DFT results

Crystal; Symmetry; Case; Method; Remark; Result
YAG (yttrium aluminium garnet); Ia3̄d; Al-site Li (Li_Al), Wyckoff position 24d, coordinated by 4 O at an average distance of 1.77 Å; DD-RSH-CAM; -; "nearest-neighbour Li–O distance, charge state -1 1.85 Å; Li off-site displacement, q = -1 0.23 Å; nearest-neighbour Li–O distance, charge state -2 1.94 Å; Li off-site displacement, q = -2 0.00 Å"
rhombohedral LaAlO3; R-3c; Li on La's site; DD-RSH-CAM; -; "nearest-neighbour Li–O distance, charge state 0 2.10 Å; Li off-site displacement, q = 0 0.57 Å; nearest-neighbour Li–O distance, charge state -1 2.05 Å; Li off-site displacement, q = -1 0.82 Å; nearest-neighbour Li–O distance, charge state -2 2.10 Å; Li off-site displacement, q = -2 0.62 Å"
ordered Hf₀.₅Zr₀.₅O₂; P1̄; Zr-site Li (Li_Zr), ordered alloy; r²SCAN; this charge state isn't settled; "nearest-neighbour Li–O distance, charge state +1 1.91 Å; Li off-site displacement, q = +1 0.81 Å; nearest-neighbour Li–O distance, charge state -2 1.93 Å; Li off-site displacement, q = -2 0.24 Å"
zircon-type ZrSiO₄; -; Zr-site Li (Li_Zr); r²SCAN; -; "nearest-neighbour Li–O distance, charge state -3 2.14 Å; Li off-site displacement, q = -3 0.03 Å"